HSE06+SOC gives CaIrIn4 [Pmma] a undoped Seebeck coefficient (a, 900 K) of 6 μV/K, a undoped Seebeck coefficient (b, 600 K) of 4 μV/K and a undoped Seebeck coefficient (b, 900 K) of 6 μV/K. r2SCAN with HSE06 band edges predicts that Ta(Nb) in ordered LiTa₀.₂₅Nb₀.₇₅O₃ [R3] (site 3a at 0 0 0.11, in the growth that favours it most) (remark: further charges may be stable) has a formation energy with Fermi level at valence band top (charge +4) of -3.67 eV, a formation energy with Fermi level at valence band top (charge +3) of -2.70 eV, a formation energy with Fermi level at valence band top (charge +2) of -1.81 eV and a formation energy with Fermi level at valence band top (charge 0) of -0.02 eV. r2SCAN predicts that PdPt₄Sb₂ [P4/mmm] has a field gradient Vzz (Pt) of 12.6 ×10²¹ V/m² and a field gradient's asymmetry (Pt) of 0.28. r2SCAN+rVV10 gives K2HgSe2 [C2/m] a field gradient Vzz (Hg) of -72.8 ×10²¹ V/m² and a field gradient's asymmetry (Hg) of 0.04. r2SCAN gives La₂YbNiPt₂Pb₃ [Amm2] a field gradient Vzz (Pt) of 33.3 ×10²¹ V/m² and a field gradient's asymmetry (Pt) of 0.09. r2SCAN+SOC predicts that Hf₄Co₂In₄Sn [P2/m] has a magnetic anisotropy constant of 0.033 MJ/m³ and a magnetic anisotropy energy of 0.022 meV per magnetic atom. r2SCAN with HSE06 band edges gives Sn(Ba) in cubic barium stannate (in the growth that favours it most) (remark: further charges may be stable) a formation energy with Fermi level at valence band top (charge +1) of -0.14 eV. r2SCAN+SOC predicts that KNaFeO3 [C2/c] has an orbital moments (spins along [1 0 0.96], Fe) of 0.001 μB and an orbital moments (spins along b, Fe) of 0.008 μB. r2SCAN predicts that WIr2Pt [Ama2] has a field gradient Vzz (Pt) of 2.76 ×10²¹ V/m² and a field gradient's asymmetry (Pt) of 0.16. r2SCAN with HSE06 band edges gives Ti(Nb) in Li₈Nb₂O₉ [P1̄] (site 2i at 0.14 0.12 0.86, in the growth that favours it most) (remark: further charges may be stable) a formation energy with Fermi level at valence band top (charge 0) of 1.34 eV and a formation energy with Fermi level at valence band top (charge -1) of 2.40 eV. r2SCAN with HSE06 band edges predicts that Inᵢ in spinel zinc indate [Fd3̄m] (in the growth that favours it most) (remark: further charges may be stable) has a formation energy with Fermi level at valence band top (charge +1) of -1.16 eV. r2SCAN+U+rVV10 predicts that FrMn(O₂)Cl₃ [Pcca] has a volume of 26.3 Å³/atom. r2SCAN+rVV10 shifted to the HSE06 gap gives C₈H₁₆Au₂N₈Pt [P1̄] a Abbe number of 5.3. r2SCAN gives La8Ni2Ir [C2/m] a field gradient Vzz (Ir) of -22.8 ×10²¹ V/m² and a field gradient's asymmetry (Ir) of 0.28. r2SCAN predicts that BaMnIrP₂ [I4̄m2] has a field gradient Vzz (Mn) of 1.63 ×10²¹ V/m². r2SCAN+SOC gives FePd₅Zn₄ [P4/mmm] an orbital moments (spins along c, Fe) of 0.057 μB and an orbital moments (spins along a, Fe) of 0.050 μB. r2SCAN+SOC gives holes in Bi2Sn3Te2S4 [R-3m] (remark: The undoped crystal's own electrons and holes change the coefficient by 10 μV/K or more up to 10¹⁹ per cm³ at 300 K, up to 10²⁰ at 600 K and up to 10²⁰ at 900 K, and the second set's often at heavier doping and lower temperature too. Those values hang on the gap, and on giving electrons and holes the same relaxation time. r2SCAN usually makes a gap too narrow. HSE06 gives these bands a gap of 0.12 eV) a highest power factor over relaxation time (300 K) of 16 ×10¹⁰ W/(m K² s), a highest power factor over relaxation time (600 K) of 31 ×10¹⁰ W/(m K² s) and a highest power factor over relaxation time (900 K) of 39 ×10¹⁰ W/(m K² s). r2SCAN gives NbPdAu [Pnma] a field gradient Vzz (Au) of -3.04 ×10²¹ V/m², a field gradient's asymmetry (Au) of 0.76, a quadrupole coupling size (Au) of 40.2 MHz and a highest NQR line (Au) of 21.9 MHz. r2SCAN predicts that Ti₃Mn₅B₂ [P4/mbm] has an energy above hull of 77 meV/atom. r2SCAN gives YCoIrSi₂ [I4̄m2] a field gradient Vzz (Ir) of -3.36 ×10²¹ V/m², a field gradient's asymmetry (Ir) of 0.00, a quadrupole coupling size (Ir) of 66.4 MHz, a highest NQR line (Ir) of 33.2 MHz and a field gradient's asymmetry (Si) of 0.89. r2SCAN predicts that v(Nb)⁰ in Nb₄Fe₂N [Fd3̄m] (site 16c at 0 0 0, Nb-rich) (remark: ends as Fe on Nb's site, 4.2 Å from a vacancy of Fe) has a defect formation energy of 1.80 eV. r2SCAN with HSE06 band edges gives Nb on Zr's site in MgZrN2 [R-3m] (in the growth that favours it most) a formation energy with Fermi level at valence band top (charge +1) of -1.48 eV and a formation energy with Fermi level at valence band top (charge 0) of 0.56 eV. r2SCAN+SOC gives K₂RaMnV₂O₈ [P3̄m1] a magnetic anisotropy constant of -0.012 MJ/m³ and a magnetic anisotropy energy of -0.016 meV per magnetic atom. r2SCAN predicts that In8Sb [I4/mmm] has an energy above hull of 95 meV/atom.